Computed values

crystal	functional	remark	E_m of the substitutional Mg–Al vacancy pair along [11-4] [eV]	barrier to magnesium migration by an interstitial or interstitialcy mechanism along [1-10] [eV]	barrier to magnesium migration by an interstitial or interstitialcy mechanism along [11-4] [eV]
diffusion of magnesium atoms along the Σ9 coincidence-site-lattice symmetric tilt boundary (221)[1-10] in fcc aluminum	DFT (PBEsol)	the same calculation in r2SCAN missed its lab check	0.87	0.46	0.80